DFT results

Rb2TaNbO6 (rubidium tantalum niobium oxide) (space group Pmm2, #25), at 10 GPa by r2SCAN -> longest Nb bond length in the first coordination shell 2.062 Å, volumetric change -6.685 %
TaNbO5 (space group Pm), -1.5% biaxial strain in the (001) plane by PBEsol -> longest Nb bond length in the first coordination shell 2.255 Å, lattice strain Δd/d_0 of the (001) planes 0.998 %
Ba2FeNbO6 (space group Amm2), +0.8% biaxial strain in the (001) plane by PBE -> longest Nb bond length in the first coordination shell 2.095 Å, lattice strain Δd/d_0 of the (001) planes -0.439 %
intermetallic NbTaRuCo5 (space group Pmm2, #25), at 7.5 GPa by r2SCAN -> longest Nb bond length in the first coordination shell 2.597 Å, volumetric change -2.623 %
Nb8CN7 (space group C2/m), -1% uniaxial strain along [100] by r2SCAN -> longest Nb bond length in the first coordination shell 2.225 Å, mean transverse normal strain 0.257 %
Ta2Cr3NbC6 (space group Pmmm), +0.75% uniaxial strain along [010] by PBEsol -> longest Nb bond length in the first coordination shell 2.167 Å, mean transverse normal strain -0.097 %
intermetallic ScHf2Nb (space group Pmm2, #25), under biaxial strain of -3% in the (001) plane by PBEsol -> longest Nb bond length in the first coordination shell 3.197 Å, lattice strain Δd/d_0 of the (001) planes 2.950 %
CaTaNb2O6 (space group Amm2), -4.5% biaxial strain in the (100) plane by PBEsol -> longest Nb bond length in the first coordination shell 2.128 Å, lattice strain Δd/d_0 of the (100) planes 3.595 %
Nb3WO8 (niobium tungsten oxide) (space group P2/m, #10), under biaxial strain of -1% in the (001) plane by r2SCAN -> longest Nb bond length in the first coordination shell 2.082 Å, lattice strain Δd/d_0 of the (001) planes 1.127 %
La2TaNbO8 (lanthanum tantalum niobium oxide) (space group P2, #3), +1% strain applied along the [001] axis by PBEsol -> longest Nb bond length in the first coordination shell 2.238 Å, mean transverse normal strain -0.335 %
Nb5Ti3N8 (niobium titanium nitride) (space group P2/m, #10), -1% strain applied along the [010] axis by PBEsol -> longest Nb bond length in the first coordination shell 2.214 Å, mean transverse normal strain 0.309 %
intermetallic NbMo (space group Cmmm, #65) by LDA -> longest Nb bond length in the first coordination shell 2.759 Å
TiNbSi4 (titanium niobium silicide) (space group F222, #22), +1.5% strain applied along the [001] axis by PBEsol -> longest Nb bond length in the first coordination shell 2.787 Å, mean transverse normal strain -0.267 %
YNbO4 (yttrium niobium oxide) (space group P21/c, #14), under biaxial strain of -0.5% in the (100) plane by PBEsol -> longest Nb bond length in the first coordination shell 2.033 Å, lattice strain Δd/d_0 of the (100) planes 0.433 %
Ge1 Nb1 Si1 Ti1 (space group Pmm2, #25), under biaxial strain of +2% in the (001) plane by r2SCAN -> longest Nb bond length in the first coordination shell 3.151 Å, lattice strain Δd/d_0 of the (001) planes -1.795 %
TaNbO4 (tantalum niobium oxide) (space group Cmmm, #65) by PBE -> longest Nb bond length in the first coordination shell 2.089 Å
C1 N1 Nb1 Ta1 (space group Cm, #8), at 3 GPa by PBE -> longest Nb bond length in the first coordination shell 2.263 Å, volumetric change -0.978 %
HfTa2Nb2C5 (hafnium tantalum niobium carbide) (space group Cm, #8), under biaxial strain of +1.6% in the (001) plane by PBEsol -> longest Nb bond length in the first coordination shell 2.286 Å, lattice strain Δd/d_0 of the (001) planes -0.792 %
Y3NbO7 (yttrium niobium oxide) (space group Cmmm, #65), at 5 GPa by r2SCAN -> longest Nb bond length in the first coordination shell 1.980 Å, volumetric change -2.909 %
ZrTi2NbSi8 (zirconium titanium niobium silicide) (space group Pm, #6), +2% strain applied along the [100] axis by r2SCAN -> longest Nb bond length in the first coordination shell 2.931 Å, mean transverse normal strain -0.570 %
intermetallic Nb4Co7Cu (space group P2/m, #10), +0.5% strain applied along the [001] axis by PBE -> longest Nb bond length in the first coordination shell 2.991 Å, mean transverse normal strain -0.162 %
HfTa2NbO8 (hafnium tantalum niobium oxide) (space group Imm2, #44), under biaxial strain of +0.8% in the (100) plane by r2SCAN -> longest Nb bond length in the first coordination shell 2.199 Å, lattice strain Δd/d_0 of the (100) planes -0.453 %
C1 N3 Nb4 (space group Pmm2, #25), at 9 GPa by PBE -> longest Nb bond length in the first coordination shell 2.240 Å, volumetric change -2.789 %
Hf2Ta3NbC6 (hafnium tantalum niobium carbide) (space group Pm, #6), under biaxial strain of -2% in the (001) plane by r2SCAN -> longest Nb bond length in the first coordination shell 2.238 Å, lattice strain Δd/d_0 of the (001) planes 1.245 %
NbTa3P4 (niobium tantalum phosphide) (space group Pm, #6), -2.4% strain applied along the [100] axis by PBE -> longest Nb bond length in the first coordination shell 2.694 Å, mean transverse normal strain 0.690 %
NbTiV2Si4 (space group Pmmm), +1% biaxial strain in the (010) plane by PBEsol -> longest Nb bond length in the first coordination shell 2.899 Å, lattice strain Δd/d_0 of the (010) planes -1.181 %
TiNbGe4 (titanium niobium germanide) (space group F222, #22) by PBE -> longest Nb bond length in the first coordination shell 2.910 Å
NbW3Se8 (space group Pmm2), +3.6% uniaxial strain along [100] by PBE+D3(BJ) -> longest Nb bond length in the first coordination shell 2.583 Å, mean transverse normal strain -0.633 %
R-Nb2O5 (space group C2/m), -1% uniaxial strain along [100] by PBEsol (remark: doubtful) -> longest Nb bond length in the first coordination shell 2.186 Å
HfTaNb4N6 (hafnium tantalum niobium nitride) (space group Pm, #6), -1.2% strain applied along the [010] axis by r2SCAN -> longest Nb bond length in the first coordination shell 2.258 Å, mean transverse normal strain 0.276 %
Nb3MoO8 (niobium molybdenum oxide) (space group Cmmm, #65), under biaxial strain of -3% in the (100) plane by r2SCAN -> longest Nb bond length in the first coordination shell 2.105 Å, lattice strain Δd/d_0 of the (100) planes 1.332 %
ZrNbRu2Si2 (zirconium niobium ruthenium silicide) (space group Pm, #6), +2% strain applied along the [100] axis by PBE -> longest Nb bond length in the first coordination shell 3.526 Å, mean transverse normal strain -0.686 %